Calculated properties

Compound; Symmetry; System; Theory; Remark; Zero phonon line (electron capture at charge +1) [eV]; Relaxation energy (electron capture at charge +1) [eV]; Mean phonon energy (electron capture at charge +1) [meV]; Lower bound on the Huang Rhys factor (electron capture at charge +1); Classical barrier to nonradiative capture (electron capture at charge +1) [eV]; Emission peak if radiative (electron capture at charge +1) [eV]
barium tetragermanate; P321; O-site vacancy (V_{O}), site 6g at 0.25 0.51 0.33; r2SCAN with HSE06 band edges; further charges may be stable; 2.73; 1.60; 49; 32.7; 0.20; 1.13